Calculated properties

[PBE+D3(BJ)] ordered MoReS2.5Se1.5 (No. 6): minimum first-shell distance around Re = 2.365 Å, maximum first-shell Re–neighbour separation r_max = 2.539 Å
[DFT-PBE] ReWO6 (No. 123) (remark: doubtful): minimum first-shell distance around Re = 1.887 Å